rhombohedral KAcSeS (R3m) by r²SCAN+rVV10 → VB1–VB2 splitting 0.00 eV
arsenopyrite-type FeAsSe by r2SCAN → C46 -21.1 GPa
monoclinic CH2HgN5 (P21/c) by r²SCAN+rVV10 → effective hole mass along a direction 18° from the a axis 0.79 m₀, hole effective mass along [010] 1.3 m₀, hole effective mass at 18 degrees from the direction perpendicular to the ab plane 9.3 m₀
monoclinic Ag2BiScS4 (P2/m) by r²SCAN + SOC → r²SCAN energy gap with spin-orbit interaction 0.84 eV
monoclinic AgGa2Al3 (C2/m) by r2SCAN → R(450 nm) 84 %, R(550 nm) 83 %, R(633 nm) 83 %, R(650 nm) 83 %
rhombohedral TlFe(SO4)2 (R-3) by r²SCAN+U → absolute value of the spin moment μ_S at the Fe site (SOC included) 4.07 μ_B
CaLa2Ni2Pt7 (R-3m) by r2SCAN → number of electrons in occupied 5d states per Pt atom 9.0, occupied Pt 5d band center relative to the Fermi level -3.54 eV
Ca3BiAs (Pmmn) by r²SCAN+rVV10 → mean net atomic charge of Ca from Bader analysis 1.39 e, mean net atomic charge of Bi from Bader analysis -2.05 e, mean net atomic charge of As from Bader analysis -2.11 e
hexagonal Cr4ZnC2As (P-6m2) by r2SCAN → mean net atomic charge of Cr from Bader analysis 1.10 e, mean net atomic charge of Zn from Bader analysis -0.41 e, mean net atomic charge of C from Bader analysis -1.59 e, mean net atomic charge of As from Bader analysis -0.79 e
monoclinic Pd2Zn3Al2 (C2/m) by r2SCAN → number of electrons in occupied 4d states per Pd atom 9.4, occupied Pd 4d band center relative to the Fermi level -4.16 eV, number of electrons in occupied 3d states per Zn atom 10, occupied Zn 3d band center relative to the Fermi level -8.08 eV, number of electrons in occupied 3p states per Al atom 2.6, occupied Al 3p band center relative to the Fermi level -4.36 eV
tetragonal La2Pt3AgSn4 (P-4m2) by r2SCAN → mean net atomic charge of La from Bader analysis 1.62 e, mean net atomic charge of Pt from Bader analysis -1.42 e, mean net atomic charge of Ag from Bader analysis -0.42 e, mean net atomic charge of Sn from Bader analysis 0.36 e
tetragonal Mg6RhPt (I4/mmm) by r2SCAN → formation energy from the elements -0.41 eV per atom
triclinic Li2PaPuCl8 (P-1) by HSE06 → calculated E_g (direct) 0.41 eV
tetragonal UCr4C4 (I4/m) by r2SCAN → occupied C 2p band center relative to the Fermi level -4.20 eV
orthorhombic SrCuScS3 (Cmcm) by r²SCAN + SOC → valence-band spin-splitting energy 0.00 meV, VB spin-splitting coefficient α 0.00 eV Å, CB spin splitting 0.00 meV, conduction-band spin-splitting coefficient α 0.00 eV Å
trigonal CsCaIrCl6 (P312) by r²SCAN+rVV10 → formation energy from the elements -1.77 eV per atom
monoclinic Tl2(C2H2O4)(C2O4) (P21/c) by r²SCAN+rVV10 shifted to the HSE06 gap → refractive index along the b axis at 589 nm 1.82, RI at 589 nm (4° from the c axis) 1.83, principal refractive index at 589 nm (axis close to the bc-plane normal) 1.97
monoclinic KYbSiS4 (P21) by r2SCAN → energy separation to the next valence band of the same spin 0.04 eV
rhombohedral RbTbO2 (R-3m) by r2SCAN → m* of holes parallel to the (001) plane 1.8 m₀, hole mass parallel to the c-axis 3.6 m₀
MgTa5Ru6 (Immm) by r2SCAN → DOS(E_F) (with SOC) 0.80 per eV per atom, binding energy per atom relative to free atoms (SOC included) 6.76 eV per atom
trigonal Cs3Cd2GeCl9 (P-3m1) by r²SCAN+rVV10 → electric field gradient V_zz at Cd 0.086 ×10²¹ V/m², Cd-site field-gradient asymmetry parameter 0.00, electric field gradient V_zz at Ge 0.35 ×10²¹ V/m², Ge-site field-gradient asymmetry parameter 0.00, unsigned quadrupole coupling constant (QCC) of Ge 1.66 MHz, highest zero-field quadrupole resonance frequency of the Ge nuclei 0.277 MHz
Rh3ZnIn3 (R-3m) by r2SCAN → mean net atomic charge of Rh from Bader analysis -0.72 e, mean net atomic charge of Zn from Bader analysis 0.39 e, mean net atomic charge of In from Bader analysis 0.59 e
Ca2CrSbO6 (P21/c) by HSE06 → calculated bandgap energy 3.58 eV
cubic CoRuGaAl (F-43m) by r2SCAN → mean net atomic charge of Co from Bader analysis -0.64 e, mean net atomic charge of Ru from Bader analysis -1.77 e, mean net atomic charge of Ga from Bader analysis 0.40 e, mean net atomic charge of Al from Bader analysis 2.01 e